DFT results

We ran LAK on ZrNb3C2N2 [P-3m1] (P-3m1 order with 25% unlike pairs) and found that its density of states within about 0.4 eV of the Fermi level is 0.335 states/eV per atom. We ran TPSS on HfMoSe5 [Pm] (at 2.5 GPa) and found that its density of states within about 0.4 eV of the Fermi level is 0.405 states/eV per atom. We ran revPBE on Sn [Pmmn] and found that its density of states within about 0.4 eV of the Fermi level is 0.548 states/eV per atom. When FeGeSi [Ima2] (spins ferromagnetic) is calculated with GGA-PBEsol, the density of states within about 0.4 eV of the Fermi level is 0.523 states/eV per atom, the spin polarisation near the Fermi level is -32.01 % and the largest spin moment on one atom is 1.047 μB. When RuMo3Si8 [Cmmm] is calculated with GGA-PBEsol, the density of states within about 0.4 eV of the Fermi level is 0.334 states/eV per atom. We ran GGA-PBE on RuRhAl2 [Pm] and found that its density of states within about 0.4 eV of the Fermi level is 0.355 states/eV per atom and its energy relative to the P2/m structure is -2.95 meV/atom. When Pb3SnNb2O9 [P4/mmm] (on the lattice of Pb3SnTi2O9) is calculated with GGA-PBEsol, the density of states within about 0.4 eV of the Fermi level is 0.273 states/eV per atom. We ran r²SCAN on HfTa3Se5O3 [Pmm2] and found that its density of states within about 0.4 eV of the Fermi level is 0.256 states/eV per atom. We ran PBE+D3(BJ) on ordered NbS1.5Se0.5 [P-6m2] (P-6m2 order with 20% unlike pairs) (remark: doubtful) and found that its density of states within about 0.4 eV of the Fermi level is 0.693 states/eV per atom. We ran GGA-PBE on Ta3FeS6 [P6322] (no spin) and found that its density of states within about 0.4 eV of the Fermi level is 0.399 states/eV per atom. We ran AM05 on Al3V3N8 [P-6] (+1.5% shear strain between [1-100] and [0001]) (remark: doubtful) and found that its density of states within about 0.4 eV of the Fermi level is 0.164 states/eV per atom. When Fe [I4/mmm] is calculated with WC, the density of states within about 0.4 eV of the Fermi level is 1.294 states/eV per atom and the largest spin moment on one atom is 1.537 μB. In the lab, Fe (fcc, Fm-3m) shows an ordered moment of 0.7 μB (for Fe, metastable fcc phase).